formula & space group & system & functional & remark & result \\
\hline
solid Ga(tBu)3 & - & molecular lattice, sp. gr. P21/c, primitive-cell Z = 8, hypothetical packing borrowed from the Al congener, ordered version of a disordered structure & rev-vdW-DF2 & - & dens. 1.179 g/cm^3; lattice constant along the unique axis 10.155 Å \\
amorphous phase of InGaZnO$_{4}$ (3 K/ps quench) & - & In atom (bonded to 6 O; 2.52 Å from the defect) at an O vacancy holding one H (charge -1; as H on metal; the missing O was bonded to 2 Ga and 1 Zn; nearest metals Ga at 1.6 Å, Zn at 1.7 Å, Ga at 2.1 Å, Ga at 3.1 Å and Zn at 3.5 Å) & HSE06 on r²SCAN geometries & such values missed their lab check, which had only other elements; a learned potential made the glass; it may ionize in a larger cell; metals trap two of the electrons, and in HSE06 such forms are almost never as stable as charge +1 & indium-115 quadrupolar coupling C_Q 269 MHz \\
clean (0001) facet of Ru & - & reaction [C4H7O]* + Ru(chd)(CO)3 → [C4H7O]Ru(chd)(CO)2* + CO (Ru(chd)(CO)3 = tricarbonyl(1,3-cyclohexadiene)ruthenium) at a full inhibitor layer of butanal (bound by butanal → C4H7O* + ½ H2; 3.8 per nm²), less one molecule per cell,, surface cell area 1.57 nm², p = 10 Pa & transition-state theory on rev-vdW-DF2//r²SCAN+rVV10 & not checked against measurements; from a constrained structure, not a true saddle; the top may be a constrained point on the way into the layer; with estimated vibrations & log10 of the first-order rate constant for reaction of the adsorbed species, in s⁻¹, at 250 °C 5.8 \\
atomic Cl adsorbed on Si-terminated hexagonal MoSi2(10-11) & - & - & rev-vdW-DF2 & this method missed its lab check on binding energies & adsorption Gibbs free energy ΔG$_{ads}$(T, p) at T = 200 °C and p = 10 Pa, harmonic approximation -2.58 eV; adsorption Gibbs free energy ΔG$_{ads}$(T, p) at T = 300 °C and p = 10 Pa, harmonic approximation -2.37 eV; adsorption Gibbs free energy ΔG$_{ads}$(T, p) at T = 400 °C and p = 10 Pa, harmonic approximation -2.16 eV \\
BaPb$_{6}$Rh$_{3}$ & Cmcm, orthorhombic & r²SCAN meta-GGA geometry, axes labelled b, a, c from longest to shortest & PBEsol + Boltzmann transport with a constant relaxation time & the same calculation in r2SCAN missed its lab check on Hall coefficients for a constant mean free path; the mean Hall coefficient's sign depends on the scattering that is assumed; so anisotropic that a polycrystal's value can lie far from the mean & ordinary R$_{H}$ (B ∥ a, B → 0, 295 K) 2.60 ×10⁻¹⁰ m³/C; ordinary R$_{H}$ at 295 K (H ∥ b, low-field limit, negative if electron-like) 4.27 ×10⁻¹⁰ m³/C; normal Hall coefficient at 295 K in a weak magnetic field parallel to c (negative for n-type conduction) 1.82 ×10⁻¹⁰ m³/C; ordinary Hall effect (OHE) coefficient averaged over orientations at 295 K (weak field, negative for electrons) 2.90 ×10⁻¹⁰ m³/C \\
Cl⁻ attack on a Hf(OH)$_{3}$-OHf(OH)$_{3}$ cluster representing HfO$_{2}$ with Hf–O bond rupture in aqueous medium & - & 3 additional explicit water molecules, 1 M etchant, pathway in which the metal first binds the incoming group & ωB97M-V/C-PCM//B3LYP-D4 & this method missed its lab check; the metal has fewer neighbors than in many solids, so may react far more easily than its film; the metal may hold too few waters; ωB97M-V's barriers on metals are below measured ones; forms with a further bridge, which can be much lower, were left out & Δ‡G at 25 °C (greatest increase from the reactants or any preceding local minimum) 72.2 kJ/mol; log10 of the pseudo-first-order Eyring rate constant per bond in s⁻¹ at 25 °C and 1 mol/L etchant 0.1 \\
Re & P6$_{3}$/mmc, hexagonal & vacancy-trapped hydrogen, vacancies in thermal equilibrium, H$_{2}$ partial pressure of 1 bar, neglecting compound formation & PBEsol on rescaled r²SCAN geometries & not checked against measurements & common logarithm of the equilibrium H-to-host atom ratio in solid solution at 100 °C -44.2; common logarithm of the equilibrium H-to-host atom ratio in solid solution at 400 °C -25.9; common logarithm of the equilibrium H-to-host atom ratio in solid solution at 800 °C -17.5 \\
gas-phase reaction Rh(Me-amd)3 + NH3 → Rh(NH2)(Me-amd)2 + HMe-amd & - & Me-amd: N,N'-dimethylacetamidinato & ωB97M-V//PBE0-D3(BJ) & not checked against measurements & heat of reaction at 298 K (ΔH, negative if exothermic) 122.8 kJ/mol; Gibbs free energy change of the reaction at 298 K and 1 bar 113 kJ/mol; Gibbs free energy change of the reaction at 500 K and 1 bar 103 kJ/mol; Gibbs free energy change of the reaction at 700 K and 1 bar 91 kJ/mol \\